Computed values

amorphous SiO2 with 4.1 OH/nm², tetrakis(tert-butoxo)hafnium adsorbed on a full inhibitor layer of trimethoxy(propyl)silane (bound by Si(nPr)(OMe)3 + H* → SiC5H13O2* + CH4O; 2.8 per nm²), 1.45 nm² of surface per supercell by HSE06-D3(BJ)//r2SCAN+rVV10 (remark: not checked against measurements; one patch of a glass that a learned potential made; the slab has a lower form) => molecular adsorption energy (negative if bound) -0.88 eV
bare Ru(0001) slab, tetrakis(dimethylamido)hafnium adsorbed on a full inhibitor layer of methanesulfonic acid (bound by MeSO3H → CH3SO3* + ½ H2; 5.7 per nm²), 1.57 nm² of surface per supercell by rev-vdW-DF2//r2SCAN+rVV10 (remark: not checked against measurements) => molecular adsorption energy (negative if bound) -0.58 eV
bare W(110) slab, tris(dimethylamino)silane adsorbed on a full inhibitor layer of butanethiol (bound by BuSH → C4H9* + S* + ½ H2; 2.7 per nm²), 1.48 nm² of surface per supercell by rev-vdW-DF2//r2SCAN+rVV10 (remark: not checked against measurements) => molecular adsorption energy (negative if bound) -0.80 eV
a-Si3N4 (4.3 NH2/nm², 4.3 NH/nm²) after the reaction N-H* + MoOF4 → N-MoOF3* + HF, H2 adsorbed, 1.16 nm² of surface per supercell by optB88-vdW//r2SCAN+rVV10 (remark: not checked against measurements; one patch of a glass that a learned potential made; the slab has a lower form) => molecular adsorption energy (negative if bound) -0.11 eV